According to rev-vdW-DF2, a bilayer of HfSSe (S-Hf-Se from the bottom) in AbC AcB stacking (sites lettered from the bottom, anions in capitals) (remark: not checked against measurements) has a calculated band gap of 0.64 eV. At the rev-vdW-DF2 level, an antiparallel bilayer of CdI2-type ZnCl2 on GaS in AbbA CbA stacking (sites lettered from the bottom, anions in capitals, strained to a common lattice) (remark: not checked against measurements) shows a calculated band gap of 2.46 eV. According to DFT-r2SCAN, rock salt GaN with Be on 8.33% of the cation sites and Si on 8.33% of the cation sites (stress-free, one quasi-random Ga40Be4Si4N48 cell) (remark: the same calculation in HSE06 missed its lab check) has a calculated band gap (counting any defect levels) of 1.55 eV. According to HSE06 on r2SCAN+rVV10 geometries, 6-layer MoS$_{2}$ in AbA BcB AbA CaC BcB CaC stacking (sites lettered from the bottom, anions in capitals) (remark: not checked against measurements) has a calculated band gap of 1.42 eV. At the HSE06 on r2SCAN+rVV10 geometries level, a bilayer of PtSSe (Se-Pt-S from the bottom) on H-MoTe2 in AbA BcA stacking (sites lettered from the bottom, anions in capitals, strained to a common lattice) (remark: not checked against measurements) shows a calculated band gap of 1.42 eV. According to HSE06 on r2SCAN+rVV10 geometries, Pca2₁ HfO$_{2}$ with Sc on 12.5% and W on 6.25% of the cation sites (stress-free, one quasi-random Hf26Sc4W2O64 cell) (remark: not checked against measurements) has a calculated band gap (counting any defect levels) of 3.68 eV. According to DD-PBE0 on r2SCAN+rVV10 geometries, perovskite BaZrO3 with 1 Si for Zr in 8 formula units (stress-free, space group Cm) (remark: not checked against measurements; its symmetry isn't settled) has a calculated band gap of 5.00 eV. According to HSE06 on r2SCAN+rVV10 geometries, ZrO$_{2}$:Mg,Ta (6.25 and 12.5 cat%, respectively) in the monoclinic P21/c phase (stress-free, one quasi-random Zr26Ta4Mg2O64 cell) (remark: not checked against measurements) has a calculated band gap (counting any defect levels) of 5.01 eV.